[PBEsol+DMFT at 600 K with a fixed double counting, paramagnetic] Mn2GaC (space group #194), double counting: fixed, bands: pbesol, kelvin: 600: paramagnet's gap by DMFT = 0.0 eV, paramagnet's largest lasting local moment along one axis by DMFT = 1.68 μB, largest instantaneous local moment along one axis by DMFT = 2.48 μB
[r²SCAN+rVV10] ordered NbMoMn4In0.5Al0.5Sn (space group #123): formation energy = -0.08 eV/atom
[r²SCAN] LaAu3C3 (space group #11): density = 10.73 g/cm³, energy above competing phases = 68 meV/atom, cohesive energy = 5.67 eV/atom, states at Fermi level = 0.24 per eV per atom
[r²SCAN] MnCo4Ir2B5 (space group #164): formation energy = -0.09 eV/atom
[r²SCAN] Ti2NbMo (space group #216): computed band gap = 0.00 eV
[r²SCAN+U] FeAlO3 (space group C2/m): gain of a spin spiral over the lowest collinear order = 7.8 meV per magnetic atom, twist of the spin spiral = 298 ° per nm, period of the spin spiral = 12 Å, angle from collinear of the spiral's nearest spins that turn = 89 °
[r²SCAN] Co2NbSi (space group #36): density = 7.89 g/cm³, energy above competing phases = 136 meV/atom, cohesive energy = 5.52 eV/atom, states at Fermi level = 0.52 per eV per atom
[r²SCAN] TiWSn2 (space group #85): volume = 21.6 Å³/atom